Calculated properties

Fe4Pd5Pt4 (space group I4/m, #87) by r²SCAN -> unsigned on-site spin magnetic moment (Fe, w/ SOC) 3.46 μB, unsigned on-site spin magnetic moment (Pd, w/ SOC) 0.33 μB, unsigned on-site spin magnetic moment (Pt, w/ SOC) 0.38 μB, total spin moment M_spin with spin–orbit coupling (SOC) 16.52 μB per formula unit
BaGaGe (space group P-6m2) by r²SCAN -> optical dielectric constant (real part, 633 nm) 11, ε2 at 633 nm 13
CaPdAsO6 (space group P312, #149) by r²SCAN -> Js 0.11 T, spin polarization at the Fermi level -100 %
CaYGa2 (space group P4/mmm, #123) by r²SCAN -> principal component of the electric field gradient at the gallium site 0.10 ×10²¹ V/m², ηQ(Ga) 0.00, magnitude of CQ(Ga) 0.423 MHz, highest nuclear quadrupole resonance frequency of gallium 0.211 MHz
Fe2Pd8Sn (space group C2/m, #12) by r²SCAN -> C46 4.1 GPa
Ba2SiAsP (space group Pmmn) by r²SCAN+rVV10 -> principal component of the electric field gradient at the barium site 2.63 ×10²¹ V/m², ηQ(Ba) 0.95, magnitude of CQ(Ba) 15.0 MHz, highest nuclear quadrupole resonance frequency of barium 8.55 MHz, principal component of the electric field gradient at the silicon site 3.33 ×10²¹ V/m², ηQ(Si) 0.59
KLi2AsO4 (space group I-42m) by HSE06 -> calculated min. direct gap 6.45 eV, calculated band gap with SOC 6.22 eV
BaAg6Se4 (space group I4/mmm) by r²SCAN -> average Bader charge of Ag 0.30 e, average Bader charge of Ba 1.46 e, average Bader charge of Se -0.81 e
Al5S8 (space group F-43m) by r²SCAN -> minimum Al–S interatomic distance 2.29 Å
Hf6CoGe2 (space group P-62m) by r²SCAN -> density of electronic states at εF 0.87 per eV per atom
LaMgSi (space group I4/mmm) by r²SCAN -> interband imaginary permittivity ε″ at 3 eV 17, interband imaginary permittivity ε″ at 5 eV 10
SrRh2O4 (space group Pnma, #62) by r²SCAN -> average Bader charge of Sr 1.58 e, average Bader charge of Rh 1.31 e, average Bader charge of O -1.05 e